Si-doped wurtzite ZnO with Si on 4.17% of cation sites and charge-compensating vacancies on 4.17% of cation sites, fully relaxed, single Zn44Si2O48 SQS | HSE06 hybrid DFT (remark: not checked against measurements) | √(C33^D/ρ): 6.21 km/s
unpassivated CaO(100) surface, reaction Ca* + WF6(g) → [1 W in Ca's place, with 4 F adsorbed]* + CaF2(g) at a top Ca atom (originally bonded to 5 O), A = 1.37 nm² per surface cell | RPBE//r2SCAN+rVV10 (remark: not checked against measurements) | conversion energy ΔE_conv: -4.06 eV
the gas-phase dissociation GeMeI2⁺ → GeMeI⁺ + I | ωB97M-V//ωB97X-D3(BJ) (remark: not checked against measurements) | fragmentation energy at 0 K: 2.57 eV
AlMe3 adsorbed on fluorinated α-Al2O3(0001), with 5.1 terminal F and 5.1 bridging F per nm², coverage 0.73 per nm², intact | HSE06-D3//r2SCAN+rVV10 (remark: not checked against measurements; partly dissociated, with a bond stretched by over 18%; at best metastable, as a reacted form is lower in r2SCAN+rVV10) | energy of adsorption from one-half of an isolated hexamethyldialuminum molecule: -1.18 eV
O vacancy in TiN(001)/a-Ta2O5/TiN(001), N = 8.6×10¹³ cm⁻², 2.1 Å from the electrode's outermost plane at interface 2, site with 2 Ta and 1 Ti bonds | LAK (remark: one site in one model; the oxide holds a little charge at the Fermi level; only its sign was checked against measurements) | electron injection barrier shift (positive = EWF increase): -0.04 eV
bare m-HfO2(-111) surface, ordered monolayer of the alcohol C12H26O (R-OH → RO* + H*, R = dodecyl, H* on a surface anion), coverage 4.58 molecules nm⁻², 2 per surface cell | r2SCAN+rVV10 on rev-vdW-DF2 geometries (remark: not checked against measurements; protons moved, so the layer isn't quite the equation's product) | reaction energy per molecule relative to the uncoated surface and gas-phase molecules (negative = favorable): -2.49 eV
amorphous Si2N2O with 1.7 NH2, 3.4 OH and 3.4 NH per nm², surface Si atom (bonded to O and 2 N, and to O of the adsorbate; 2.1 Å below the adsorbate-free surface's top heavy atom) beside reacted MeCHO (turned into C2H6NO (with NH2 from the slab, on Si)), surface coverage 0.85 nm⁻² | r2SCAN+rVV10 (remark: one small patch, and a learned potential made the glass; the surface is metastable, as it has a lower form; other products may be lower) | d_Si-O: 1.62 Å | minimum bond distance r_min(Si–N): 1.76 Å | Si-N bond length (max): 1.77 Å | surface–adsorbate Si–O bond length: 1.62 Å
gaseous Rh(N2), name: (dinitrogen)rhodium | ωB97M-V//ωB97X-D3(BJ) (remark: not checked against measurements; unsure, as CCSD(T) disagrees) | adiabatic electron affinity: 0.45 eV | anion vertical detachment energy: 0.63 eV
Pca2₁ ZrO2 with Ce on 12.5% of the cation sites, clustered on neighbouring sites, shift-across path via Pbcm (O crosses the cation planes), homogeneous reversal, Zr28Ce4O64 cell, zero stress | HSE06 on r2SCAN+rVV10 geometries | computed band gap (at the transition state): 3.88 eV
amorphous phase of InGaZnO4 (270 K/ps quench), mean spectrum of 8 random O atoms, no defects, quench #3, broadening = 1 eV, energy calibrated to expt. ZnO peak | r2SCAN with a full core hole (remark: not checked against measurements; a learned potential made the glass) | cross-section at the top of the only O K-edge NEXAFS peak: 0.87 Mb
bare, unpassivated (110) RuAl, surface Al atom (bonded to 6 Ru and 2 Al, and to Cl and Mo of the adsorbate; level with the adsorbate-free surface's top heavy atom) beside reacted MoCl5 (split into Cl4Mo (on Al and Ru) and Cl (on Al and Ru)), surface coverage 1.00 nm⁻² | r2SCAN ΔSCF on r2SCAN+rVV10 geometries (remark: its lab check passed, but had no case like this; its calibration, in a metal, may not carry over; other products may be lower) | binding energy Eb of the aluminum 2p3/2 level with respect to the Fermi energy after calibration to one experimental line: 72.23 eV
gas-phase reaction MoCl2(OH)3 → MoCl(OH)3 + Cl | a collision-limit estimate on ωB97M(2)//PBE0-D3(BJ) (remark: not checked against measurements) | log10 of the upper limit to the high-pressure-limit rate constant (s⁻¹) at 200 °C: -12.8 | log10 of the upper limit to the high-pressure-limit rate constant (s⁻¹) at 300 °C: -7.7 | log10 of the upper limit to the high-pressure-limit rate constant (s⁻¹) at 400 °C: -4.1
CO adsorbed on the Ru (10-15) facet | r2SCAN+rVV10//rev-vdW-DF2 (remark: the same calculation in rev-vdW-DF2 missed its lab check on binding energies) | harmonic Gibbs free energy of adsorption at 10 Pa and 200 °C: -1.19 eV | harmonic Gibbs free energy of adsorption at 10 Pa and 300 °C: -0.94 eV | harmonic Gibbs free energy of adsorption at 10 Pa and 400 °C: -0.69 eV
0.50 ML O/Mo(110) in the (2×1) phase (3-fold hollow sites), reaction H2 → H* + H* (with one H going to the surface's O), lateral cell area 1.12 nm², under 10 Pa of gas | transition-state theory on rev-vdW-DF2//r2SCAN+rVV10 (remark: r2SCAN+rVV10 missed its lab check on barriers; with estimated vibrations) | log10 of the rate constant from the adsorbed state in s⁻¹ at 250 °C: 6.9
NbCl5 adsorbed on bare monoclinic ZrO2(-111), coverage 0.75 per nm², intact | RPBE-D3//r2SCAN+rVV10 (remark: not checked against measurements) | energy of adsorption, negative when adsorption is favorable: -2.76 eV
an isolated pair of neutral C and Cl atoms, lowest electronic state found, spin-unrestricted | scalar-relativistic ωB97M-V (remark: unlike r2SCAN's) | difference between the numbers of majority- and minority-spin electrons at 0.2 Å: 1 | difference between the numbers of majority- and minority-spin electrons at 0.7 Å: 1